amorphous Si4O5N2, one NH3 molecule, at one cell's bottleneck, in a ring of 7 Si, 3 N and 4 O atoms, centred 2.03 Å from the nearest atom of the undisturbed glass, closest contact H to O 1.94 Å / transition-state theory on r2SCAN+rVV10 (remark: not checked against measurements; a learned potential made the glass; may hold only below about 10^-3 Pa; a lower path may be missing; uncertain by an order of magnitude or more; a real film may be far more permeable) / base-10 logarithm of the gas permeability of that cell in mol/(m·s·Pa) at 25 °C in the dilute limit: -42.6
gas-phase dissociative ionization e⁻ + Zr(NH2)2(NMe2) → Zr(NH2)(NMe2) + NH2⁺ + 2 e⁻ / B2GP-PLYP-D3(BJ)//ωB97X-D3(BJ) (remark: not checked against measurements; a ground state's spin is unsure) / Eth (thermochemical, 0 K): 15.63 eV
clean (110) surface of RuAl, C atom (in C2CoNO3; bonded to O and Co) of reacted Co(CO)3(NO) (split into C2CoNO3 (on Al and Ru) and CO (on Ru)), adsorbate coverage of 1.00 per nm² / r2SCAN+rVV10 (remark: other products may be lower) / bonded C–O distance: 1.14 Å / bonded C–Co distance: 1.76 Å / Δz above the uppermost heavy atom of the adsorbate-free surface: 3.4 Å
gas-phase ion-pair formation e⁻ + HfCl2(NMe2) → HfCl(NMe2)⁺ + Cl⁻ + e⁻ / CCSD(T)//ωB97X-D3(BJ) (remark: not checked against measurements) / Eth (thermochemical, 0 K): 8.26 eV
Me2S adsorbed on α-cristobalite SiO2(101) with 4.9 single silanols per nm², coverage 0.61 per nm², intact / r2SCAN+rVV10 / deformation energy of the surface: 0.10 eV / adsorbate contribution to the deformation energy: 0.00 eV / adsorbate-slab interaction energy, excluding deformation energies: -0.73 eV / ΔEc,nl on adsorption (nonlocal dispersion term): -0.22 eV
amorphous InGaZnO_x (In/Ga/Zn molar ratio 2/2/1), In atom (bonded to 5 O at 2.02 to 2.30 Å), quenched structure 3, no defects / HSE06 on r2SCAN geometries (remark: such values missed their lab check, which had only other elements; a learned potential made the glass) / ¹¹⁵In NQCC (C_Q): -259 MHz
Zr4NiP (space group P4/mcc), r2SCAN structure / HSE06 + Boltzmann transport with a constant relaxation time (remark: the same calculation in r2SCAN missed its lab check on Hall coefficients for a constant mean free path) / low-field Hall coefficient R0 for H ∥ a at T = 295 K: 1.64 ×10⁻¹⁰ m³/C / ordinary weak-field Hall coefficient at 295 K with the field along the c axis (negative for electron-like carriers): -3.31 ×10⁻¹⁰ m³/C / ordinary Hall coefficient R0 in the weak-field limit at 295 K, averaged over directions (negative for electron-like carriers): -0.009 ×10⁻¹⁰ m³/C
ferroelectric orthorhombic HfO2, silicon substituting for hafnium, charge -1, spin 1/2, about C1 symmetry, nucleus: Si with 3 O at 1.68 to 1.71 Å, part of the defect and with the most spin / PBEsol on HSE06 geometries (remark: the electron may be partly the host's own; the isotropic part lacks core polarization) / isotropic hyperfine constant a(²⁹Si): -1642 MHz / b(²⁹Si) (A∥ = a + 2b): -51.6 MHz
hydrogen interstitial (H_i) in a-In-Ga-Zn-O with In:Ga:Zn = 3:1:1, charge -1, hydroxyl O bonded to Zn at 2.07 and 2.24 Å and In at 2.27 Å, next O at 1.79 Å from H / r2SCAN (remark: a learned potential made the glass; this method's wavenumbers just missed their lab check) / harmonic ν(O-H): 3381 cm⁻¹ / d_O-H: 0.982 Å / net charge on H by Bader partitioning: 0.58 e
CHNCH(a) → HCN(a) + CH(a) at the Si-terminated MoSi2(112) surface, tetragonal polymorph / RPBE//rev-vdW-DF2 (remark: not checked against measurements; the surface itself rearranges) / ΔE of reaction with adsorbates at infinite separation: -0.87 eV
wurtzite BeO with Mg on 4.17% of the cation sites, stress-free, one quasi-random Be46Mg2O48 cell / r2SCAN+rVV10 / average Bader charge of Be: 1.76 e / average Bader charge of Mg: 1.73 e / average Bader charge of O: -1.76 e
polar Pca2₁ phase of Hf0.5Zr0.5O2 with 6.25 cat.% Al and compensating vacancies on 1.56% of O sites, in-plane lattice fixed to the polar phase's (001) plane at -1% biaxial strain, most stable orientation of this phase, one Hf15Zr15Al2O63 special quasirandom structure / r2SCAN (remark: not checked against measurements) / energy above the polar Pca2_1 film: 0.0 meV per formula unit
gaseous SiCl3(acac)⁺, doublet, in loosely held pieces, cation of: (acetylacetonato)trichlorosilane / ωB97X-D3(BJ) / vibrational zero-point energy: 3.268 eV
the aqueous equilibrium [Ru(H2O)6]²⁺ + C3H3N2⁻ ⇌ [Ru(C3H4N2)(OH)(H2O)4]⁺ + H2O, ligand, in any protonation state: pyrazole / DLPNO-CCSD(T)/CBS//B3LYP-D4 plus ωB97M-V/SMD solvation with no outer waters (remark: the same calculation in ωB97M-V/SMD missed its lab check; the method's mean absolute error on like measurements is 9.5 log units) / log10 of the stability constant at 25 °C: 18.4
bare Mo(110) versus amorphous SiO2 with 4.1 OH per nm², initial uptake of MoO2Cl2 after the inhibitor pivalic acid (100 Pa; a layer with a one-molecule gap in each cell wherever it stays), precursor at 10 Pa / transition-state theory on r2SCAN+rVV10 (no better than guessing on published processes) (remark: this method missed its lab check on sticking probabilities; first steps on ideal surfaces, not a film's selectivity; one patch of a glass that a learned potential made; the slab has a lower form; this approach missed its lab check on selectivity) / log10 of the Mo(110)/SiO2 uptake rate ratio at 250 °C: 5.2
CsCl-type RuAl(110) / about 10 Å of melt-quenched TiN / CsCl-type RuAl(110) junction, ground state among 3 small samples only, first-named layer at the bottom, close-packed rows parallel across the stack / r2SCAN + Landauer transport (remark: this method missed its lab check on sharp joins of pure metals; a learned potential made the glass) / RA product: 5.48 fΩ m² / mean electron reflectivity: 88.2 % / G/A (Landauer): 0.1610 ×10¹⁵ S/m²